compound	case	functional	remark	result
amorphous SiO2 with a surface OH density of 4.1 nm⁻²	Si atom (in Cl4HOSi2; bonded to 3 Cl and Si) of the adsorbed product of the step O-Si(SiCl3)Cl2* + H2O → O-Si(SiCl3)Cl(OH)* + HCl (earlier: Si2Cl6 binds at O-H and loses Cl as HCl; SiCl3 = trichlorosilyl), coverage 0.69 per nm²	PBEsol ΔSCF on r2SCAN+rVV10 geometries	not checked against measurements; one small patch, and a learned potential made the glass; the surface is metastable, as it has a lower form; the product may have lower forms	Si 2p3/2 BE shift (reference: Si attached to Si and 3 Cl in Si2Cl6 vapor) -0.69 eV
Ru(0001)-(2×2) with 0.25 ML of O in hcp sites	Si atom (bonded to 3 H and N) of intact adsorbed SiH3(NMe2), coverage 0.99 per nm²	PBEsol ΔSCF on r2SCAN+rVV10 geometries	not checked against measurements; at best metastable, as a reacted form is lower	core-level Si 2p3/2 binding-energy shift (relative to Si bonded to 3 H and N in gaseous SiH3(NMe2), after adding the adsorbate-free surface's work function) -0.70 eV